| crystal | space group | theory | result |
|---|---|---|---|
| Ca2LaPd | Pnma | DFT (r2SCAN) | nearest-neighbour La–Pd distance 2.84 Å; nearest-neighbour Ca–Pd distance 3.03 Å |
| SrAg2ZnF6 | P2_1/c | r2SCAN with spin–orbit coupling | spin splitting of the valence band 0.00 meV; spin-splitting parameter α of the valence band 0.00 eV Å; magnitude of the conduction-band spin splitting 0.00 meV; conduction band spin splitting parameter α_c 0.00 eV Å |
| Zr4AgZn | P4/mmm | DFT (r2SCAN) | real part of the dielectric constant at a wavelength of 633 nm -1.2; imaginary permittivity ε″ at 633 nm 23 |
| Pt4GaSn | P4/mmm | DFT (r2SCAN) | Pt 5d PDOS at E_F (states/eV/Pt atom) 0.24; Ga 4s PDOS at E_F (states/eV/Ga atom) 0.072; Ga 4p PDOS at E_F (states/eV/Ga atom) 0.24; Sn 5s PDOS at E_F (states/eV/Sn atom) 0.089; Sn 5p PDOS at E_F (states/eV/Sn atom) 0.29 |
| LiCrV(P2O7)2 | P1 | r2SCAN+U | effective hole mass parallel to a 2.6 mₑ; hole effective mass along a direction 21° from [01−1] 28 mₑ |
| ordered PdIn0.25Al0.75 | R3 | DFT (r2SCAN) | bulk modulus B_0 153 GPa |
| LiNiGeO4 | Imma | r2SCAN+U shifted to the HSE06 gap | long-wavelength refractive index 2.18; high-frequency relative permittivity 4.73; index of refraction n for 589 nm light 2.47; birefringence Δn at long wavelengths 0.198; refractive-index anisotropy at 589 nm 0.122; threshold energy for direct absorption of 1 per micrometer 2.43 eV |
| CsAlP2Se6S | C2 | r2SCAN+rVV10 | DOS effective mass m_d* of the conduction band 1.3 mₑ; conduction-band effective DOS at 300 K 3.5e+19 cm⁻³; energy separation between the two lowest conduction bands 0.53 eV; hole eff. mass 1.2 mₑ; hole DOS effective mass 2.2 mₑ; N_v at 300 K 8.2e+19 cm⁻³ |